{"formula": "a hole in rutile SnO2 at strains of +1.3% and −2.2%", "xc": "HSE with exact exchange tuned to Koopmans' condition for each design", "energy gain upon self-trapping [eV]": 0.277, "hopping barrier [eV]": 0.366, "vertical trap depth [eV]": 1.71, "energy remaining after the hole is removed [eV]": 0.000}
{"formula": "hole in corundum In2O3", "xc": "HSE with exact exchange tuned to Koopmans' condition for each design", "energy gain upon self-trapping [eV]": 0.425, "hopping barrier [eV]": 0.154, "vertical trap depth [eV]": 1.62, "energy remaining after the hole is removed [eV]": 0.000}
{"formula": "single hole in the corundum polymorph of Al2O3 subjected to −2% and −2% strains", "xc": "PBEsol with a tuned U", "energy gain upon self-trapping [eV]": 0.544, "hopping barrier [eV]": 0.539, "vertical trap depth [eV]": 2.46}
{"formula": "hole in MgO", "xc": "HSE with exact exchange tuned to Koopmans' condition for each design", "energy gain upon self-trapping [eV]": 0.338, "hopping barrier [eV]": 0.0845, "vertical trap depth [eV]": 1.71, "energy remaining after the hole is removed [eV]": 0.000}
{"formula": "single hole in the corundum polymorph of Ga2O3 subjected to +1% and +3% strains", "xc": "PBEsol with a tuned U", "energy gain upon self-trapping [eV]": 0.746, "hopping barrier [eV]": 0.498, "vertical trap depth [eV]": 2.59}
{"formula": "a hole in zircon HfSiO4 at strains of −2.5% and +2%", "xc": "PBEsol with a tuned U", "energy gain upon self-trapping [eV]": 0.253, "hopping barrier [eV]": 0.385, "vertical trap depth [eV]": 1.84}